Task: estimate the r²SCAN shifted to the HSE06 gap result for CaTa2N4 (Cmcm).
Answer: calculated absorption onset relative to the band gap 0.52 eV, photon energy at which the direct absorption coefficient reaches 10 μm⁻¹ 2.31 eV, absorption coefficient at 589 nm from direct transitions 5.3 per μm and theoretical maximum power conversion efficiency of a 0.5 μm thick solar cell from direct absorption 18.0 %

Task: estimate the r2SCAN result for orthorhombic Ba1 In4 Ir1 (Pmma).
Answer: stiffness matrix element C11 97.1 GPa, stiffness matrix element C12 49.3 GPa, stiffness matrix element C13 27.5 GPa, stiffness matrix element C22 101 GPa, stiffness matrix element C23 40.3 GPa and stiffness matrix element C33 75.3 GPa

Task: estimate the HSE06 result for monoclinic O8 S2 Te1 (C2/m).
Answer: calculated minimum direct band gap 3.12 eV, bandgap calculated with spin–orbit coupling (SOC) 3.03 eV and calculated min. direct gap (incl. SOC) 3.05 eV

Q: What does r2SCAN give for Y2ZnIn2 (Amm2)?
A: The ωp is 4.09 eV, the Fermi velocity vF (rms) is 5.04 ×10⁵ m/s, the figure of merit ρ0λ is 16.2 ×10⁻¹⁶ Ω m², the minimum plasma frequency is 3.38 eV, the maximum plasma frequency is 4.96 eV and the ρλ product along the best axis is 12.2 ×10⁻¹⁶ Ω m².